DFT results

When the (11-20) surface of SnGeSTe in R3m (8.2 Å film) is calculated with PET-OMAD-S (machine-learned potential), the surface energy is 0.27 J/m^2.
We ran PBE on the (110) surface of MoGeSi in I4mm (9.2 Å film) (remark: doubtful: it includes the strain energy of another functional's geometry) and found that its surface energy is 1.89 J/m^2.
We ran PET-OMat-S (machine-learned potential) on the (100) surface of CsAuBr3 perovskite in I4/mmm (7.9 Å film) and found that its surface energy is 0.06 J/m^2.
We ran r2SCAN on WMo<sub>2</sub> (100) in Fmmm, orthorhombic (4.7 Å thick) and found that its surface energy is 3.88 J/m^2.
We ran PBE on the (001) surface of pyrite-type CdSe2 in Pa-3 (10.1 Å film) and found that its surface energy is 0.18 J/m^2.
We ran r2SCAN on LiGaS<sub>2</sub> (11-20) in R3m, rhombohedral (9.0 Å thick) (remark: doubtful: it includes the strain energy of another functional's geometry) and found that its surface energy is 0.30 J/m^2.
When the (001) surface of CdSnO3 in Pnma (8.2 Å film) is calculated with PBE (remark: doubtful: it includes the strain energy of another functional's geometry), the surface energy is 0.90 J/m^2.
When zinc-blende AlP (110) (11.6 Å thick) is calculated with rSCAN (remark: doubtful: it includes the strain energy of another functional's geometry), the surface energy is 1.04 J/m^2.
When HfTi<sub>4</sub>N<sub>5</sub> (001) in Immm, orthorhombic (22.9 Å thick) is calculated with PBE, the surface energy is 2.59 J/m^2.
We ran LDA on Zr<sub>3</sub>Si<sub>2</sub> (100) in P4/mbm, tetragonal (10.7 Å thick) (remark: doubtful: it includes the strain energy of another functional's geometry) and found that its surface energy is 2.53 J/m^2.
We ran PBEsol+D3(BJ) on wurtzite AlAs (11-20) (10.0 Å thick) (remark: doubtful: it includes the strain energy of another functional's geometry) and found that its surface energy is 1.02 J/m^2.
When BaZnAsF (100) in P4/nmm, tetragonal (6.3 Å thick) is calculated with PET-MAD-S 1.6 (machine-learned potential), the surface energy is 0.71 J/m^2.
When the (110) surface of MgCdTe2 in I-42d (9.1 Å film) is calculated with LDA (remark: doubtful: it includes the strain energy of another functional's geometry), the surface energy is 0.43 J/m^2.
When B2 NiAl (110) in Pm-3m, cubic (16.4 Å thick) is calculated with r2SCAN (remark: doubtful: it includes the strain energy of another functional's geometry), the surface energy is 1.82 J/m^2.
When PtCu<sub>3</sub> (100) in P2/m, monoclinic (4.2 Å thick) is calculated with r2SCAN (remark: doubtful: it includes the strain energy of another functional's geometry), the surface energy is 2.02 J/m^2.
When TiTaAl<sub>4</sub> (010) in Amm2, orthorhombic (3.9 Å thick) is calculated with SevenNet-l3i5 (machine-learned potential), the surface energy is 1.65 J/m^2.